Compound & System & Method & Remark & Result \\
\hline
wurtzite AlN co-doped with Mg (16.7% of cation sites) and Hf (16.7% of cation sites) & (0001) layer biaxially strained by -3%, one quasi-random Al$_{32}$Mg$_8$Hf$_8$N$_{48}$ structure, one polar domain & LDA & the same calculation in r2SCAN+rVV10 missed its lab check & out-of-plane d$_{33}$,f of a substrate-clamped film 5.57 pm/V \\
wurtzite AlN co-doped with Ca (8.33% of cation sites) and Si (8.33% of cation sites) & (0001) layer biaxially strained by -2%, one quasi-random Al$_{40}$Ca$_4$Si$_4$N$_{48}$ structure, one polar domain & r²SCAN & the same calculation in r2SCAN+rVV10 missed its lab check & out-of-plane d$_{33}$,f of a substrate-clamped film 2.84 pm/V \\
wurtzite AlN with B on 4.17% of the cation sites & (0001) film at +2% biaxial strain, one quasi-random Al46B2N48 cell, single domain & GGA-PBEsol & the same calculation in r2SCAN+rVV10 missed its lab check & out-of-plane d$_{33}$,f of a substrate-clamped film 6.59 pm/V \\
wurtzite-type GaN with lanthanum substituted on 41.7% of the cation sites & σ = 0, monodomain, single SQS configuration, Ga$_{28}$La$_{20}$N$_{48}$ & LDA & the same calculation in r2SCAN+rVV10 missed its lab check & d33,f (clamped film, along c) 7.62 pm/V \\
HfO$_2$ (polar orthorhombic Pca2₁) doped with Y on 6.25% of the cation sublattice and charge-balanced by vacancies on 1.56% of O sites & (111) film, 0% biaxial strain, Hf$_{30}$Y$_2$O$_{63}$ SQS cell, single domain, axis 1 = long axis, axis 3 ∥ P (fluorite reference) & r²SCAN+rVV10 & not checked against measurements & out-of-plane d$_{33}$,f of a substrate-clamped film -1.76 pm/V \\
wurtzite AlN co-doped with Zn (16.7% of cation sites) and Ti (16.7% of cation sites) & (0001) layer biaxially strained by -2%, one quasi-random Al$_{32}$Zn$_8$Ti$_8$N$_{48}$ structure, one polar domain & r²SCAN & the same calculation in r2SCAN+rVV10 missed its lab check & out-of-plane d$_{33}$,f of a substrate-clamped film 2.93 pm/V \\
wurtzite-type AlN with scandium substituted on 16.7% of the cation sites & (0001) layer biaxially strained by +2%, one quasi-random Al$_{40}$Sc$_8$N$_{48}$ structure, one polar domain & r²SCAN+rVV10 & not checked against measurements & out-of-plane d$_{33}$,f of a substrate-clamped film 11.08 pm/V \\
wurtzite Zn0.67Mg0.33O with Sn on 2.08% of the cation sites and compensating vacancies on 2.08% of the cation sites & stress-free, one quasi-random Zn30Mg16SnO48 cell, single domain & r²SCAN+rVV10 & this method missed its lab check; linear only in small strains; functionals disagree widely & d33,f (clamped film, along c) 21.85 pm/V \\
HfO$_2$:Ce (Pca2₁, Ce on 6.25% of cation sites) & (111) film, 0% biaxial strain, Hf$_{30}$Ce$_2$O$_{64}$ SQS cell, single domain, axis 1 = long axis, axis 3 ∥ P (fluorite reference) & r²SCAN+rVV10 & not checked against measurements & out-of-plane d$_{33}$,f of a substrate-clamped film -2.26 pm/V \\
polar orthorhombic (Pca21) ZrO2 & (011) film at -1% biaxial strain, single domain, axis 1 the long one and 3 along the polarization as counted from fluorite & GGA-PBEsol & not checked against measurements & out-of-plane d$_{33}$,f of a substrate-clamped film -1.41 pm/V \\
Hf$_{0.5}$Zr$_{0.5}$O$_2$ (polar orthorhombic Pca2₁) doped with Gd on 6.25% of the cation sublattice and charge-balanced by vacancies on 1.56% of O sites & (001) film, +2% biaxial strain, Hf$_{15}$Zr$_{15}$Gd$_2$O$_{63}$ SQS cell, single domain, axis 1 = long axis, axis 3 ∥ P (fluorite reference) & r²SCAN+rVV10 & not checked against measurements & out-of-plane d$_{33}$,f of a substrate-clamped film -6.16 pm/V \\
Hf$_{0.5}$Zr$_{0.5}$O$_2$ (polar orthorhombic Pca2₁) doped with Al on 6.25% of the cation sublattice and charge-balanced by vacancies on 1.56% of O sites & (111) film, -1% biaxial strain, Hf$_{15}$Zr$_{15}$Al$_2$O$_{63}$ SQS cell, single domain, axis 1 = long axis, axis 3 ∥ P (fluorite reference) & r²SCAN & not checked against measurements & out-of-plane d$_{33}$,f of a substrate-clamped film -6.96 pm/V \\
HfO$_2$:Sn (Pca2₁, Sn on 6.25% of cation sites) & (111) film, 0% biaxial strain, Hf$_{30}$Sn$_2$O$_{64}$ SQS cell, single domain, axis 1 = long axis, axis 3 ∥ P (fluorite reference) & LDA & not checked against measurements & out-of-plane d$_{33}$,f of a substrate-clamped film -1.58 pm/V \\
wurtzite Al0.75Sc0.25N with Hf on 6.25% of the cation sites and compensating vacancies on 2.08% of the cation sites & (0001) film at -1% biaxial strain, one quasi-random Al32Sc12Hf3N48 cell, single domain & GGA-PBEsol & the same calculation in r2SCAN+rVV10 missed its lab check & out-of-plane d$_{33}$,f of a substrate-clamped film 12.98 pm/V \\
w-GaN & (0001) film, equibiaxial in-plane strain +1%, uniformly polarized single domain & r²SCAN & not checked against measurements & out-of-plane d$_{33}$,f of a substrate-clamped film 2.22 pm/V \\
ZrO$_2$ (polar orthorhombic Pca2₁) doped with Ca on 3.12% of the cation sublattice and charge-balanced by vacancies on 1.56% of O sites & (111) film, -1% biaxial strain, Zr$_{31}$CaO$_{63}$ SQS cell, single domain, axis 1 = long axis, axis 3 ∥ P (fluorite reference) & r²SCAN & not checked against measurements & out-of-plane d$_{33}$,f of a substrate-clamped film -3.45 pm/V \\
wurtzite-type GaN with lutetium substituted on 16.7% of the cation sites & (0001) layer biaxially strained by +2%, one quasi-random Ga$_{40}$Lu$_8$N$_{48}$ structure, one polar domain & r²SCAN+rVV10 & this method missed its lab check & out-of-plane d$_{33}$,f of a substrate-clamped film 6.57 pm/V \\
wurtzite-type Al$_{0.75}$Sc$_{0.25}$N with yttrium substituted on 8.33% of the cation sites & (0001) layer biaxially strained by +1%, one quasi-random Al$_{32}$Sc$_{12}$Y$_4$N$_{48}$ structure, one polar domain & LDA & the same calculation in r2SCAN+rVV10 missed its lab check & out-of-plane d$_{33}$,f of a substrate-clamped film 15.68 pm/V \\
polar o-phase (Pca21) HfO$_2$ containing uncompensated O vacancies at a site concentration of 1.56% & (111) thin film biaxially strained by 0%, Hf$_{32}$O$_{63}$ simulation cell, single-domain state, x_1 along the long axis, x_3 along P measured from fluorite & r²SCAN+rVV10 & not checked against measurements & out-of-plane d$_{33}$,f of a substrate-clamped film -1.64 pm/V \\
polar orthorhombic (Pca21) HfO2 & (001) film at +3% biaxial strain, single domain, axis 1 the long one and 3 along the polarization as counted from fluorite & r²SCAN & not checked against measurements & out-of-plane d$_{33}$,f of a substrate-clamped film -7.92 pm/V \\
wurtzite AlN co-doped with Ca (16.7% of cation sites) and Ti (16.7% of cation sites) & (0001) layer biaxially strained by -2%, one quasi-random Al$_{32}$Ca$_8$Ti$_8$N$_{48}$ structure, one polar domain & r²SCAN & the same calculation in r2SCAN+rVV10 missed its lab check & out-of-plane d$_{33}$,f of a substrate-clamped film 3.68 pm/V \\
wurtzite AlN co-doped with Mg (16.7% of cation sites) and Ta (8.33% of cation sites) & (0001) layer biaxially strained by +3%, one quasi-random Al$_{36}$Mg$_8$Ta$_4$N$_{48}$ structure, one polar domain & LDA & the same calculation in r2SCAN+rVV10 missed its lab check & out-of-plane d$_{33}$,f of a substrate-clamped film 17.87 pm/V \\
wurtzite Al0.75Sc0.25N with Si on 6.25% of the cation sites and compensating vacancies on 2.08% of the cation sites & (0001) film at +3% biaxial strain, one quasi-random Al32Sc12Si3N48 cell, single domain & r²SCAN & the same calculation in r2SCAN+rVV10 missed its lab check; functionals disagree widely & out-of-plane d$_{33}$,f of a substrate-clamped film 18.33 pm/V \\
polar orthorhombic (Pca21) ZrO2 with Sr on 3.12% of the cation sites and compensating vacancies on 1.56% of the O sites & (001) film at -1% biaxial strain, one quasi-random Zr31SrO63 cell, single domain, axis 1 the long one and 3 along the polarization as counted from fluorite & LDA & not checked against measurements & out-of-plane d$_{33}$,f of a substrate-clamped film -4.08 pm/V \\